* tetragonal TmScRh2Te2 (space group P-4m2), elements: Sc and Tm: r2SCAN+rVV10 formation energy E_f of the most favorable Sc–Tm swap defect -0.02 eV